Within r²SCAN+D3(BJ), a neutral indium antisite on the selenium site (In(Se)) (site 1 of 4) in InGaSe₂ (space group No. 187) (48-atom supercell) (remark: doubtful) is found to have a net spin moment of the cell of 0.333 μB and a largest spin moment on one atom of 0.044 μB. A neutral Mg vacancy in CsMgAgS2 (space group Cmme) (30-atom cell) was studied in HSE06 (remark: doubtful), where its net spin moment of the cell equals 2 μB. A neutral missing lead atom (v(Pb)) in Pb₂HgS₂I₂ (space group No. 12) (35-atom supercell) was studied in TASK, where its net spin moment of the cell equals 1.954 μB and its largest spin moment on one atom equals 0.320 μB. A substitutional zinc impurity at the cobalt site (Zn(Co)) (next to 2 Co and 10 Cu) in Co₂PtCu₅ (space group No. 65) (substituted fraction x = 1/8) was studied in r2SCAN (remark: doubtful), where its net spin moment of the cell equals 13.94 μB. I substituting for Br in Cs2OsCl5Br (space group I4mm) (1 in 4) was studied in r²SCAN-L, where its net spin moment of the cell equals 8.001 μB and its largest spin moment on one atom equals 1.477 μB. A substitutional iridium impurity at the strontium site (Ir(Sr)) in tetragonal SrMoO₄ (substituted fraction x = 1/4) was studied in vdW-DF-cx, where its net spin moment of the cell equals 1 μB and its largest spin moment on one atom equals 0.700 μB. A substitutional carbon impurity at the nitrogen site (C(N)) (next to 3 Al and 1 In) in InAl₄N₅ (space group No. 82) (substituted fraction x = 1/20) was studied in r2SCAN, where its net spin moment of the cell equals 1 μB and its largest spin moment on one atom equals 0.413 μB. Ga substituting for Ge in SrAl2Ge2O8 (space group P-3) (12.5% Ga) was studied in r2SCAN, where its net spin moment of the cell equals 1 μB and its largest spin moment on one atom equals 0.651 μB. Within HSE06, a neutral Pb vacancy in Cs2MgPb (space group Cmcm) (32-atom cell) (remark: doubtful: a hybrid seldom loses a moment, so this one has probably kept a false state from its start) is found to have a net spin moment of the cell of 0.000 μB and a largest spin moment on one atom of 0.000 μB. Within TASK, a substitutional platinum impurity at the tantalum site (Pt(Ta)) in cubic double perovskite Sr₂AlTaO₆ (substituted fraction x = 1/4) is found to have a net spin moment of the cell of 0.994 μB and a largest spin moment on one atom of 0.358 μB. V substituting for Ti in TiMoSTe3 (space group P3m1) (1 in 4) was studied in vdW-DF-cx (remark: doubtful: the moment doesn't fit the electron count, so bands are partly filled on this k-mesh), where its net spin moment of the cell equals 1.453 μB and its largest spin moment on one atom equals 1.058 μB. Ag substituting for Cu in Mg4CuO5 (space group I4/mmm) (1 in 5) was studied in HSE06, where its net spin moment of the cell equals 5 μB and its largest spin moment on one atom equals 0.788 μB. A substitutional lutetium impurity at the calcium site (Lu(Ca)) in PbFCl-type CaHCl (space group No. 129) (substituted fraction x = 1/8) was studied in MS-PBEl, where its net spin moment of the cell equals 1 μB and its largest spin moment on one atom equals 0.345 μB. Within PBEsol, a neutral tin antisite on the tellurium site (Sn(Te)) (5-fold site) in Cs₂PbSn₂Te₄ (space group No. 12) (27-atom supercell) (remark: doubtful: the moment doesn't fit the electron count, so bands are partly filled on this k-mesh) is found to have a net spin moment of the cell of 1.5 μB and a largest spin moment on one atom of 0.329 μB. Within PBEsol, a neutral missing copper atom (v(Cu)) in CuGaCl₂I₂ (space group No. 1) (36-atom supercell) (remark: doubtful) is found to have a net spin moment of the cell of 0.998 μB. Within SCAN, a neutral missing gallium atom (v(Ga)) in a sheet of RhGaSe₃ (20-atom supercell) is found to have a net spin moment of the cell of 1 μB and a largest spin moment on one atom of 0.332 μB.